Simulation summary

DFT-r2SCAN run on Ba2InGe [P2_1/m, #11] finished: G = 17.6 GPa, Young's modulus = 43.6 GPa, transverse contraction ratio = 0.24, mass density = 5.12 g/cc, bulk modulus (K) = 27.7 GPa, universal anisotropy index (5G_V/GR + KV/KR − 6) = 0.45
DFT-r2SCAN run on Cs3Rh2O4 [Cmcm] finished: V/N = 21.4 A^3/atom
r²SCAN+rVV10 run on Cs2ReBr2Cl4 [I4/mmm, #139] finished: V/N = 30.7 A^3/atom
DFT-r2SCAN run on Hf2Ni4ZnGa [P-3m1, #164] finished: enthalpy of formation = -0.52 eV per atom
DFT-r2SCAN run on Sc4Co2RuSn [R-3m] finished: EFG Vzz (Co) = -0.49 ×10²¹ V/m², asymmetry parameter η of the Co EFG tensor = 0.00, absolute value of eQV_zz/h at the cobalt nucleus = 4.98 MHz, highest Co NQR frequency = 1.07 MHz, EFG Vzz (Ru) = 5.44 ×10²¹ V/m², asymmetry parameter η of the Ru EFG tensor = 0.00
DFT-r2SCAN run on Y2NiIr4Ga3 [P-4m2, #115] finished: calculated band gap = 0.00 eV
DFT-r2SCAN run on La3Zn3Ga2 [Cmcm, #63] finished: interband ε2 at 0.5 eV = 56, interband ε2 at 0.75 eV = 47, interband ε2 at 1 eV = 35, interband ε2 at 1.25 eV = 30, interband ε2 at 1.5 eV = 28, interband ε2 at 2 eV = 24
r²SCAN shifted to the HSE06 gap run on CrCmOS2 [C2/m, #12] finished: calculated absorption onset energy minus bandgap = 0.94 eV, photon energy at which the direct absorption coefficient reaches 10 μm⁻¹ = 2.51 eV, direct-transition absorption coefficient α(589 nm) = 0.14 per μm, ideal solar cell efficiency for a 0.5 μm thick absorber with direct absorption only = 9.6 %